Simulation summary

Task: estimate the DFT-r2SCAN result for Ti2N (P-3m1).
Answer: net spin moment 0.15 Bohr magnetons per atom

Q: What does DFT-r2SCAN give for Hf3Co2IrGa3 (P-62m)?
A: The net spin moment is 0.03 Bohr magnetons per atom.

Task: estimate the DFT-r2SCAN result for VRh3Pt12 (P4/mmm).
Answer: net spin moment 0.22 Bohr magnetons per atom

Q: What does r2SCAN+rVV10 give for Pu2AsCl2 (P-3m1)?
A: The net spin moment is 2.20 Bohr magnetons per atom.

Task: estimate the DFT-r2SCAN result for Sc3Fe2Ga6 (Pnma).
Answer: net spin moment 0.00 Bohr magnetons per atom

Q: What does DFT-r2SCAN give for SrYCu2O5 (P4/mmm)?
A: The net spin moment is 0.00 Bohr magnetons per atom.

Q: What does DFT-r2SCAN give for TlMnAs3S6 (P31c)?
A: The net spin moment is 0.00 Bohr magnetons per atom.

Task: estimate the DFT-r2SCAN result for Co2Pd2Pt5 (P-1).
Answer: net spin moment 0.76 Bohr magnetons per atom

Task: estimate the r2SCAN+U result for NaCeP4O12 (P21/c).
Answer: net spin moment 0.06 Bohr magnetons per atom

Q: What does r2SCAN+rVV10 give for TlGdZnS3 (Cmcm)?
A: The net spin moment is 0.00 Bohr magnetons per atom.

Q: What does DFT-r2SCAN give for Sr8Fe3N8 (C2/m)?
A: The net spin moment is 0.00 Bohr magnetons per atom.

Task: estimate the DFT-r2SCAN result for BaCu(SeO4)2 (P-1).
Answer: net spin moment 0.00 Bohr magnetons per atom

Task: estimate the DFT-r2SCAN result for Ni7Ga3 (C2/m).
Answer: net spin moment 0.00 Bohr magnetons per atom

Q: What does r2SCAN+U give for NiTi3V2(PO4)6 (R3)?
A: The net spin moment is 0.22 Bohr magnetons per atom.

Task: estimate the DFT-r2SCAN result for ScHf5Fe6 (Immm).
Answer: net spin moment 0.00 Bohr magnetons per atom

Q: What does DFT-r2SCAN give for FePtAl2 (P4/mmm)?
A: The net spin moment is 0.51 Bohr magnetons per atom.